Computed values

Ge substituting for Zn in chalcopyrite ZnSnAs2 [I-42d] (1 in 8) was studied in LDA, where its calculated HOMO-LUMO gap equals 0.000 eV.

Co₆MgZn₆ [No. 12] was studied in r2SCAN, where its DOS within ~0.4 eV of E_F equals 0.437 states/eV per atom, its spin polarization near E_F equals -25.10 % and its largest local spin magnetic moment μ_spin equals 1.585 μB.

Within r2SCAN+rVV10, the (010) surface of AgCuNiSn [Ama2] (8.9 Å film) is found to have a surface energy σ of 1.1 J/m2.

Within r2SCAN+rVV10, a neutral vacant O site (Va_O) (1-fold site) in CoO₈Re₂ [No. 147] (33-atom cell, chemical potentials of the pure elements) is found to have an energy of formation of 3.4 eV.

Within PBEsol+DMFT, NbSi₂TiY₂ [No. 115] is found to have a largest paramagnetic-state d-shell local moment at long times of 0.184 μB and a largest instantaneous d-electron local moment of 1.751 μB.

CdCuGaS₃ [No. 8] was studied in r2SCAN+D4, where its atomic volume equals 20 Å³/atom.

Within rev-vdW-DF2, a neutral Ti vacancy in TiTaC2 [P4/mmm] (32-atom cell, from the pure elements) (remark: doubtful: it includes the strain energy of another functional's geometry) is found to have an energy of formation of 6.6 eV.

Substitutional Na on the Ca site (Na_Ca) in CaO₃Pd [No. 182] (1/6 substitution) was studied in DSH (remark: doubtful: the k-mesh, or the interpolation on it, may be too coarse), where its calculated widest gap in the density of states around E_F equals 3.648 eV.

Within vdW-DF-C09, AlCoLa [No. 57] is found to have a DOS within ~0.4 eV of E_F of 0.796 states/eV per atom.

Within SG4, a film, in (001) orientation, of CZnZr₂ (slab thickness of about 9 Å, indexed in the ordered cell, Zn atoms nearest the surface replaced with Cd) is found to have a workfunction of 3.8 eV.

Within r2SCAN+rVV10, a 2D form of MoS₂Te₂W [No. 6] (1-layer-thick film) (remark: doubtful) is found to have a conduction band minimum below the vacuum level of 4.8 eV.

Within PBEsol, the (110) surface of VCrFeSi [F-43m] (4.0 Å film) (remark: doubtful) is found to have a surface energy σ of 2.6 J/m2.

Neutral N at an interstitial site (Nᵢ) in BaIr₄La₈ [No. 2] (26-atom cell, chemical potentials of the pure elements) was studied in PBEsol, where its energy of formation equals -1.6 eV.

A 2D form of ordered Hf₀.₂₅Zr₀.₇₅S₂ [No. 10] (1-layer-thick film) was studied in HSE03 (remark: doubtful), where its effective mass of electrons equals 0.51 m_0.

I substituting for Te (next to 3 Mo) in WMoTe4 [P-6m2] (1 in 16) was studied in r2SCAN+rVV10, where its unit-cell edge length a equals 3.553 angstrom, its average nearest-neighbor distance at the 3-coordinate dopant site equals 2.788 angstrom and its lattice volume change on a per-atom basis equals 0.206 %.

A 2D form of GeSSe₃Sn [No. 8] (1-layer-thick film) was studied in HSE06+D3(BJ) (remark: doubtful), where its ionization energy equals 6.3 eV.